| compound | space group | functional | remark | net magnetization [μ_B/atom] |
|---|---|---|---|---|
| AlCdGeAs3 | No. 122 | r2SCAN+rVV10 | - | 0.00 |
| LiBe4H21B4 | No. 79 | r2SCAN | - | 0.00 |
| K2Si2O5·3H2O | No. 155 | r2SCAN+rVV10 | - | 0.00 |
| Y4C12N20 | No. 1 | r2SCAN+rVV10 | the magnetic order is undecided | 0.00 |
| ZnFeCaAs2 | No. 129 | r2SCAN | - | 0.00 |
| Cu3Fe3Sc5CrO15 | P31m | r2SCAN+U | the magnetic order is undecided | 0.07 |
| Al3MnHf2 | No. 166 | r2SCAN | - | 0.42 |
| Sn7GaV14Nb10H2 | No. 47 | r2SCAN | - | 0.00 |
| Co8Mn3Ti5Li8Ge8 | No. 217 | r2SCAN | - | 0.28 |
| AuGeNbO5 | No. 2 | r2SCAN | - | 0.00 |
| CuNi2Co | No. 123 | r2SCAN | - | 0.81 |
| Cr3LaAs3 | No. 160 | r2SCAN+rVV10 | - | 0.41 |
| RuFe17Cu12O40 | No. 12 | r2SCAN | the magnetic order is undecided | 0.29 |
| HfSbSiSe6 | No. 2 | r2SCAN+rVV10 | - | 0.00 |
| Nb12CrO10 | No. 107 | r2SCAN | the magnetic order is undecided | 0.00 |
| CuRu2OI6 | P2/c | r2SCAN+rVV10 | the magnetic order is undecided | 0.08 |
| SrBiCoSbO6 | P21 | r2SCAN+U | - | 0.00 |
| Zn2OSe | No. 92 | r2SCAN+rVV10 | - | 0.00 |
| Rb4Al4Si19 | R3c | LAK | - | 0.00 |
| CaGd4Y11Ru4I20 | P1 | r2SCAN | the magnetic order is undecided | 0.38 |
| In3CsTe4 | No. 124 | r2SCAN+rVV10 | - | 0.00 |
| Co2V4LiB12 | No. 71 | r2SCAN | - | 0.00 |
| TcWNa2O6 | No. 14 | HSE06 | - | 0.00 |
| Ti5B8N | No. 166 | r2SCAN | - | 0.00 |
| SrSn2 | R-3m | PBEsol | - | 0.00 |
| NaCuO2 | R-3m | r2SCAN+U | - | 0.00 |
| Rh3Fe2Si | No. 166 | r2SCAN | - | 0.00 |
| InRu2Sb5 | No. 4 | r2SCAN+rVV10 | - | 0.00 |
| Cu3BeO4 | P42/mmc | PBE0 | - | 0.00 |
| BaC | No. 38 | r2SCAN+rVV10 | - | 0.00 |
| Al8Pd4Fe3Li | No. 166 | r2SCAN | - | 0.00 |
| RhMo4B4 | No. 12 | r2SCAN | - | 0.00 |